Task: estimate the HSE06 result for FrCs4HBr4 (No. 87) (+1.5% uniaxial strain along [100]) (remark: without LO-TO splitting).
Answer: top zone-centre optical mode 375 cm⁻¹